According to PBE+D3(BJ), Ni substituting for Fe in Sr3Fe2O5Br2 (space group I4/mmm) (1 in 4) (remark: not the ground state; doubtful) has a density of states within about 0.4 eV of the Fermi energy of 0.291 states/eV per atom, a spin polarisation near the Fermi level of -8.62 %, a net magnetic moment of the simulation cell (spin only) of 11.21 μB and a maximum atom-resolved spin moment of 3.254 μB.